Q: What does HSE06 give for a (001) slab of scheelite-type GeO4Zr (film thickness 10.5 Å)?
A: The calculated band gap is 5.69 eV.

Q: What does PBE give for a slab cut parallel to the (11-20) plane of LaSr (~8 Å thick, outermost Sr replaced by Ba)?
A: The calculated band gap is 0.00 eV.